Simulation summary

According to r²SCAN+rVV10, Zn incorporated on the Ag sublattice in Ag1 F4 Na1 O4 V2 in P2/c (1 of 4 replaced) has a net spin moment of the cell of 1 μB and a largest spin moment on one atom of 0.369 μB.
According to r²SCAN, Ge2 Mn1 Rh1 Sr1 (1 0 0) in I-4m2 (6.2 Å thin film) (remark: doubtful: it includes the strain energy of another functional's geometry) has a surface energy of 1.22 J/m2.
At the r²SCAN level, Mo4 Ta1 W2 (1 1 0) in I4mm (6.7 Å thin film) shows a density of states within about 0.2 eV of the Fermi level of 0.950 states/eV per atom.
According to SOGGA, a neutral P-on-B antisite in B1 Ca3 O3 P1 in P6_3/mmc (pure-element reservoirs, 48-atom supercell) (remark: doubtful: it includes the strain energy of another functional's geometry) has a formation energy of 1.59 eV.
According to HSE, Cr1 Mo2 W1 (1 1 0) in P4mm (8.7 Å thin film) (remark: doubtful: it includes the strain energy of another functional's geometry) has a surface energy of 3.43 J/m2.
At the HSE level, a two-dimensional crystal of Ca2 I6 Mn1 in P-31m (layer number N = 1) shows a magnetic moment of 0.56 μB/atom.
According to PET-OMat-S (machine-learned potential), CsVS2 in C2/c (remark: without LO-TO splitting) has a highest zone-center phonon of 440 cm-1.
At the r²SCAN level, the (100) surface of Mg5Sb in Cmmm (8.9 Å film) shows a mean distance to the nearest neighbour of 3.122 Å, a distance between the film's outermost nuclei of 7.098 Å and a shortest distance between two atoms of 3.098 Å.
At the PET-OMAD-S+D3(BJ) (machine-learned potential) level, In2Te5 (diindium pentatelluride) in C2/m shows a lowest optical phonon at the zone centre (negative if imaginary) of 35.67 cm⁻¹.
At the MS0 level, a neutral vacancy on the S sublattice (site 4 of 7) in S7 Te1 V1 W3 in P3m1 (36 atoms per supercell) shows a density of states within about 0.4 eV of the Fermi level of 0.135 states/eV per atom, a spin polarisation near the Fermi level of -38.69 %, a net spin moment of the cell of 2.785 μB and a largest spin moment on one atom of 0.880 μB.
According to PBEsol+DMFT, As2 Co1 O6 in P-31m (remark: not the ground state) has a largest lasting moment of a d shell in the paramagnet of 2.896 μB and a largest instantaneous moment of a d shell of 2.917 μB.
According to HSE, Cu substituting for Pt (next to 6 S) in a sheet of Pt3SeS5 (1 in 9) has a calculated widest gap near the Fermi level of 0.963 eV, a calculated gap between filled and empty levels of 0.786 eV, a net spin moment of the cell of 1 μB and a largest spin moment on one atom of 0.235 μB.